Simulation summary

free-standing (11-20)-cut membrane of corundum-structured Al2O3 (R-3c) comprising 6 cationic layers, indexed on a 4.8 × 4.8 × 13.0 Å cell, with 2 NH3 taken up on each face per 36 Å² cell; r2SCAN+rVV10 (remark: the same calculation in HSE06 missed its lab check; sensitive to the arrangement of H; the k-mesh can miss a band edge); ionisation energy (from the bulk band edge, mean of both faces): 5.52 eV